Simulation summary

Task: estimate the RPBE ΔSCF on r2SCAN+rVV10 geometries result for a surface Ir atom (bonded to 9 Ir, and to Cl of the adsorbate; 1.2 Å below the adsorbate-free surface's top heavy atom; one of 2 alike) beside intact adsorbed MoO2Cl2 on Ir(111)-(2×2) with 0.25 ML of O in fcc sites (0.98 nm⁻² coverage) (remark: its lab check passed, but had no case like this; a bond of the surface opens).
Answer: Ir 4f7/2 core-electron binding energy (CEBE) from EF on a scale anchored to one measured line 60.46 eV and EB(Ir 4f7/2) − EB(substrate Ir 4f7/2) -0.35 eV